| Compound | Space group | System | Functional | Result |
|---|---|---|---|---|
| (110) L12 Fe3Ge surface | - | - | r²SCAN | electron work function 4.03 eV |
| LiTaO2 | R3m | - | DD-RSH-CAM with spin-orbit coupling | theoretical energy band gap 2.78 eV |
| GdScO3 | Pnma | (021) surface | r²SCAN | specific surface energy 1.62 J/m2 |
| MgInAlTe4 | I-4 | - | r²SCAN+rVV10 | compression modulus 30 GPa |